Compound, Symmetry, System, Method, Remark, Result
Cd₂Mg₆S₅Te₃, No. 156, -, r2SCAN meta-GGA, -, volume 27 Å³/atom
urea (CH4N2O), P-421m, -, r2SCAN+D3(BJ), -, hole mass (harmonic mean over directions) 4.790 m_e
Mg2SnHg2Te5, R3m, -, r2SCAN meta-GGA, -, density of states within about 0.2 eV of the Fermi level 0.170 states/eV per atom
Al₃As₂B₃Sb₄, No. 156, -, PET-OMat-S (machine-learned potential), -, formation energy 0.2 eV/atom
HfAl3C2N2, C2/m, on the lattice of HfMo3C2N2, DFT (PBEsol), -, calculated band gap 0.0 eV
AlCl₆Y, No. 5, -, HSE06+D3, doubtful, mean electron effective mass 1.22 m_e
In₂Mg₂S₃Te₂, No. 164, -, HSE06+D3(BJ), -, calculated smallest direct gap 2.318 eV
HfTa4CN4, R3m, -, r2SCAN meta-GGA, -, formation energy -1.2 eV/atom
CH₃GeNO, No. 62, -, rVV10, -, mean electron effective mass 1.12 m_e
MoNiTi₃V₃, No. 148, -, HSE06 hybrid DFT, -, density of states within about 0.4 eV of the Fermi level 0.761 states/eV per atom
Ba₆MoO₁₈W₃, No. 146, -, DFT (PBEsol), -, calculated smallest direct gap 3.142 eV
CSe2, R-3c, -, DFT (PBEsol), doubtful: it includes the strain energy of another functional's geometry, formation energy 0.8 eV/atom
Mg2In2O5, P63/mmc, -, RS-DDH, -, onset of strong absorption (10 per μm) 4.690 eV; reflectance at 589 nm 8.139 %; refractive index at 589 nm 1.798; extinction coefficient at 589 nm 0.000; refractive index at 193 nm 1.901; extinction coefficient at 193 nm 0.434
Fe₂Sn₂Y, No. 139, -, DFT (PBEsol), -, density of states within about 0.2 eV of the Fermi level 0.730 states/eV per atom; spin polarisation near the Fermi level -25.91 %; largest spin moment on one atom 2.460 μB
NbO₆Rb₂Ta, No. 44, -, MACE-MPA-0 (machine-learned potential), -, volume 14 Å³/atom
MgSn3N, Pm-3m, -, r2SCAN+SOC, -, calculated band gap 0.0 eV
Cu₄Hf₂STe₅, No. 8, -, DFT-LDA, doubtful: the gap is so narrow that the bands may be inverted, mean electron effective mass 0.61 m_e
Hf5Au3, P4/mmm, +1.5% shear strain between [110] and [001], DFT (PBEsol), -, density of states within about 0.2 eV of the Fermi level 0.716 states/eV per atom; energy relative to the unstrained cell 0.864 meV/atom; shear stress 1.047 GPa
AlAu₇, No. 139, -, r2SCAN meta-GGA, -, density of states within about 0.2 eV of the Fermi level 0.268 states/eV per atom
Bi₂NiRuTi₂, No. 122, (001) plane strained biaxially by +0.8%, PET-MAD-S 1.6 (machine-learned potential), -, volume 19 Å³/atom
Co₃Mn₂Si, No. 65, (001) plane strained biaxially by +3%, SevenNet-0 (machine-learned potential), -, volume 12 Å³/atom
Ba₂F₆Mg, No. 139, shear strain of +2.25% between the [001] and [100] directions, r2SCAN meta-GGA, -, energy relative to the unstrained cell 0.968 meV/atom; shear stress 0.935 GPa
GdSb₂Y, No. 166, in the GdYAs₂ lattice, r2SCAN meta-GGA, -, density of states within about 0.2 eV of the Fermi level 0.138 states/eV per atom; spin polarisation near the Fermi level 4.88 %; largest spin moment on one atom 6.804 μB
Ca₂Cl₆Pb, No. 163, -, r2SCAN+D3(BJ), -, mean electron effective mass 2.82 m_e
BaN₂Y₂, No. 139, -, SevenNet-l3i5 (machine-learned potential), -, volume 22 Å³/atom
MnO₆Pb₂W, No. 225, -, HSE06 hybrid DFT, doubtful: it includes the strain energy of another functional's geometry, formation energy -1.7 eV/atom
Be3HgZn3Se7, R3m, -, r2SCAN meta-GGA, -, mean electron effective mass 0.18 m_e
Hf2CSb, P63/mmc, -, vdW-DF-cx, -, density of states within about 0.2 eV of the Fermi level 0.456 states/eV per atom
Hf₃N₆Ta₂W, No. 156, -, SevenNet-l3i5 (machine-learned potential), -, formation energy -1.2 eV/atom
O₃Pb₄S, No. 215, -, r2SCAN meta-GGA, -, formation energy -0.8 eV/atom
RbLi2CrO4, I-42m, spins alternating (101) planes, vdW-DF-cx, doubtful: the gap is so narrow that the bands may be crossed or inverted, calculated band gap 0.1 eV
AgCu₂Fe, No. 119, -, EAM (force field), -, lowest optical phonon at the zone centre (negative if imaginary) 119.7 cm⁻¹